Q: What does r²SCAN give for Os replacing Ga in zinc-blende GaAs (space group F-43m, #216) (most favourable atomic arrangement for each defect charge)?
A: The relaxation volume of the defect with charge +1, electron chemical potential at the VBM is -1.2 Å3, the ΔV_rel (q = +1, E_F = E_C) is 16.6 Å3, the dE_f/dε_∥ ((001) biaxial strain, tension positive, charge state +1, E_F = E_VBM) is 6 meV/% and the strain derivative of the defect formation energy under uniaxial tension along [110], charge state +1, Fermi level at the VBM is 3 meV/%.

Task: estimate the HSEsol result for the complex formed by Sc replacing Hf and F replacing O in HfZrO4 (space group Pc, #7) (ordered alloy, lowest-energy configuration for each charge state) (remark: not checked against measurements).
Answer: relaxation volume of the defect with charge -2, electron chemical potential at the VBM 5.6 Å3, ΔV_rel (q = -2, E_F = E_C) 1.1 Å3, dE_f/dε_∥ ((001) biaxial strain, tension positive, charge state -2, E_F = E_VBM) 10 meV/% and strain derivative of the defect formation energy under uniaxial tension along [100], charge state -2, Fermi level at the VBM 57 meV/%

Task: estimate the r²SCAN result for the complex formed by a Cu interstitial defect and Zn replacing Al in alpha-Al2O3 (space group R-3c, #167) (most favourable atomic arrangement for each defect charge) (remark: not checked against measurements).
Answer: relaxation volume ΔV_rel of the 0 charge state 16.2 Å3, slope of the defect formation energy versus biaxial strain in the (001) plane (tensile positive) for charge state 0 -385 meV/% and dE_f/dε (uniaxial stress ∥ [100], tensile ε > 0, q = 0) -136 meV/%

Task: estimate the HSE06 result for Lu on Hf's site next to Sn on Hf's site in monoclinic HfO2 (space group P21/c) (in its lowest form at each charge) (remark: not checked against measurements).
Answer: relaxation volume of the defect with charge -1, electron chemical potential at the VBM 6.1 Å3, ΔV_rel (q = -1, E_F = E_C) 6.0 Å3, dE_f/dε_∥ ((001) biaxial strain, tension positive, charge state -1, E_F = E_VBM) -90 meV/% and strain derivative of the defect formation energy under uniaxial tension along [100], charge state -1, Fermi level at the VBM -72 meV/%